Pd12Y3La (space group #123) by r2SCAN => reflectivity for light of wavelength 450 nm 57 %, reflectivity for light of wavelength 550 nm 50 %, reflectivity for light of wavelength 633 nm 43 %, reflectivity for light of wavelength 650 nm 42 %
Pd5La2P2 (space group #123) by r2SCAN => reflectivity for light of wavelength 450 nm 48 %, reflectivity for light of wavelength 550 nm 54 %, reflectivity for light of wavelength 633 nm 53 %, reflectivity for light of wavelength 650 nm 52 %
Pt2ZrMg (space group #225) by r2SCAN => reflectivity for light of wavelength 450 nm 37 %, reflectivity for light of wavelength 550 nm 36 %, reflectivity for light of wavelength 633 nm 52 %, reflectivity for light of wavelength 650 nm 57 %
AgNi4Sc (space group #216) by r2SCAN => reflectivity for light of wavelength 450 nm 52 %, reflectivity for light of wavelength 550 nm 61 %, reflectivity for light of wavelength 633 nm 67 %, reflectivity for light of wavelength 650 nm 67 %